Simulation summary

At the r²SCAN level, monoclinic (P21/c) ZrO2 with Ca on 3.12% of the cation sites and compensating vacancies on 1.56% of the O sites (stress-free, one quasi-random Zr31CaO63 cell) (remark: not checked against measurements) shows a total energy relative to the ferroelectric orthorhombic phase (Pca21) of -44.8 meV per formula unit.
At the PBEsol level, Ta/N co-doped o-HfO₂ (nonpolar Pbcn, Ta on 12.5% of cation sites, N on 6.25% of anion sites) (stress-free, one quasi-random Hf28Ta4O60N4 cell) (remark: not checked against measurements) shows a total energy relative to the ferroelectric orthorhombic phase (Pca21) of 56.0 meV per formula unit.
According to LDA, tetragonal (P42/nmc) Hf0.5Zr0.5O2 with Fe on 6.25% of the cation sites and compensating vacancies on 1.56% of the O sites (stress-free, one quasi-random Hf15Zr15Fe2O63 cell) (remark: the same calculation in r2SCAN+rVV10 missed its lab check) has a total energy relative to the ferroelectric orthorhombic phase (Pca21) of 14.0 meV per formula unit.
According to r2SCAN+rVV10, antipolar orthorhombic (Pbca) HfO2 with La on 6.25% of the cation sites and Mo on 3.12% of the cation sites (stress-free, one quasi-random Hf29La2MoO64 cell) (remark: not checked against measurements) has a total energy relative to the ferroelectric orthorhombic phase (Pca21) of -18.8 meV per formula unit.
According to HSE06 on r2SCAN+rVV10 geometries, Sn-doped Pbcn Hf₀.₅Zr₀.₅O₂ (6.25 cat.% Sn) (stress-free, one quasi-random Hf15Zr15Sn2O64 cell) (remark: not checked against measurements) has a total energy relative to the ferroelectric orthorhombic phase (Pca21) of -5.6 meV per formula unit.
At the LDA level, P42/nmc-phase Hf₀.₅Zr₀.₅O₂ with 6.25% W cation substitution compensated by vacancies on 3.12% of the cation sites (stress-free, one quasi-random Zr15Hf14W2O64 cell) (remark: the same calculation in r2SCAN+rVV10 missed its lab check; the tetragonal cell is distorted, and is tetragonal only on average) shows a total energy relative to the ferroelectric orthorhombic phase (Pca21) of 16.7 meV per formula unit.
According to HSE06 on r2SCAN+rVV10 geometries, centrosymmetric orthorhombic (Pbcn) ZrO₂ with In dopants on 12.5% and Ta dopants on 12.5% of the metal sites (stress-free, one quasi-random Zr24In4Ta4O64 cell) (remark: not checked against measurements) has a total energy relative to the ferroelectric orthorhombic phase (Pca21) of -12.0 meV per formula unit.
According to r²SCAN, antipolar orthorhombic (Pbca) ZrO2 with Sr on 9.38% of the cation sites and compensating vacancies on 4.69% of the O sites (stress-free, one quasi-random Zr29Sr3O61 cell) (remark: not checked against measurements) has a total energy relative to the ferroelectric orthorhombic phase (Pca21) of -21.0 meV per formula unit.
According to r2SCAN+rVV10, antipolar Pbca HfO₂ co-doped with 3.12% La and 3.12% Gd on the cation sublattice and charge-compensated by 1.56% vacancies on the O sublattice (stress-free, one quasi-random Hf30LaGdO63 cell) (remark: not checked against measurements) has a total energy relative to the ferroelectric orthorhombic phase (Pca21) of -17.7 meV per formula unit.
At the LDA level, charge-compensated Zn-doped tetragonal Hf₀.₅Zr₀.₅O₂ (P42/nmc) with Zn on 9.38% of cation sites and vacancies on 4.69% of O sites (stress-free, one quasi-random Zr15Hf14Zn3O61 cell) (remark: the same calculation in r2SCAN+rVV10 missed its lab check; the tetragonal cell is distorted, and is tetragonal only on average) shows a total energy relative to the ferroelectric orthorhombic phase (Pca21) of -45.4 meV per formula unit.
At the r²SCAN level, monoclinic HfO₂ of space group P21/c doped with Ta at a 6.25% cation-site fraction and N at a 3.12% anion-site fraction (stress-free, one quasi-random Hf30Ta2O62N2 cell) (remark: not checked against measurements) shows a total energy relative to the ferroelectric orthorhombic phase (Pca21) of -70.2 meV per formula unit.
According to r²SCAN, antipolar Pbca Hf₀.₅Zr₀.₅O₂ co-doped with 6.25% Al and 6.25% Y on the cation sublattice and charge-compensated by 3.12% vacancies on the O sublattice (stress-free, one quasi-random Hf14Zr14Al2Y2O62 cell) (remark: not checked against measurements) has a total energy relative to the ferroelectric orthorhombic phase (Pca21) of -14.2 meV per formula unit.